First-principles data

amorphous SiOₓ with x = 1.75 (modelled as Si40O70), reaction Si-O + H2 → Si-H + H-O of one molecule with one Si-O bond, at one 1.63 Å bond picked for a low product, with the attacked Si bonded to 4 O, and the leaving O to 2 Si at an angle of 139° to the bond, in the product
functional: r²SCAN+rVV10
remark: the glass is a bond-switching model
distance between the attacked Si and the leaving O: 3.27 Å
internuclear distance r between the target silicon and the molecule's hydrogen atom that attacks it: 1.45 Å
H···H distance (attacking atom of the molecule to transferred atom): 2.87 Å
distance between the leaving O and the transferred H: 0.97 Å